crystal & system & theory & remark & result \\
\hline
N occupying the oxygen site in amorphous 1:4:1 In-Ga-Zn oxide & threefold O site in the pristine host, with Ga at 1.82 Å, Zn at 1.96 Å and In at 2.08 Å & HSE06 (relaxed in HSE06) & a learned potential made the glass; not checked against measurements, and a related check on crystals missed; one site in one model & E_CBM - E(0/+1) 1.51 eV; E_CBM - E(−1/0) 0.55 eV; E(−1/+1) - E_VBM 1.78 eV; E(0/+1) - E_VBM 1.30 eV; E(−1/0) - E_VBM 2.26 eV \\
interstitial oxygen in amorphous indium gallium zinc oxide (In:Ga:Zn = 1:3:2) & at a site where it rests at charge 0 as a peroxide ion, with O bonded to Zn at 1.98 Å, Zn at 2.07 Å, and O bonded to Ga at 1.85 Å, Ga at 2.13 Å & HISS & a learned potential made the glass; not checked against measurements, and a related check on crystals missed; one site in one model; includes a lasting rearrangement of the glass & E_CBM - E(−2/0) 1.57 eV; E(−2/0) - E_VBM 2.30 eV \\
O-site N dopant in low-density a-InGaZnO4 (5.53 g/cc) & O site, first coordination shell in the undefected structure: 2 Zn (1.84, 1.87 Å) + 1 In (2.11 Å) & DFT-HSE06 & a learned potential made the glass; not checked against measurements, and a related check on crystals missed; a single hole may be bound too weakly; one site in one model; may include the glass's own relaxation & E_CBM - E(0/+1) 0.68 eV; E_CBM - E(−1/0) 0.71 eV; E(0/+1) - E_VBM 1.93 eV; E(−1/0) - E_VBM 1.90 eV \\
N occupying the oxygen site in amorphous 2:2:1 In-Ga-Zn oxide & where the host O had one 1.89 Å bond to Ga and two bonds to In of 2.08 and 2.09 Å & DFT-r2SCAN & a learned potential made the glass; not checked against measurements, and a related check on crystals missed; a single hole may be bound too weakly; one site in one model & E_CBM - E(0/+1) -0.04 eV; E_CBM - E(−1/0) 0.82 eV; E(0/+1) - E_VBM 1.52 eV; E(−1/0) - E_VBM 0.66 eV \\